LAK gives Mg2 S4 Se1 Zn3 in R3m, no. 160 a computed band gap of 2.77 eV.
PBE gives Fe2GaN3 in Imm2 (+2.4% biaxial strain in the (100) plane, other dimensions held) a computed band gap of 0.00 eV.
r2SCAN predicts that InGa2P3 in P3m1 has a computed band gap of 1.45 eV.
PBE0 gives Cd1 Hg1 Se1 Te1 in R3m, no. 160 a computed band gap of 0.89 eV.
LDA gives scheelite-type NaO<sub>4</sub>I in I4<sub>1</sub>/a, no. 88 (at 12 GPa) a computed band gap of 0.93 eV.
PBE gives PbSiGe2 in P3m1 (+1.6% biaxial strain in the (0001) plane, other dimensions held) a computed band gap of 0.00 eV.
LDA gives La1 Te6 Y1 in Amm2, no. 38 ((001) biaxial strain, ε = -0.5%) a computed band gap of 0.00 eV.
PBEsol gives Al1 Co1 Ru1 in Cmcm, no. 63 ((001) biaxial strain, ε = +3%) a computed band gap of 0.00 eV.
HSE06 predicts that Cl3 I3 Rb2 Se1 in R3m, no. 160 has a computed band gap of 2.17 eV.
HSEsol gives Ag1 As1 Ba1 in P6<sub>3</sub>/mmc, no. 194 ((10-10) biaxial strain, ε = +1.5%) a computed band gap of 0.42 eV.
MS2 gives Co1 Tl3 in P4<sub>2</sub>/mnm, no. 136 a computed band gap of 0.00 eV.
r2SCAN gives Mg7La in P4/mmm a computed band gap of 0.00 eV.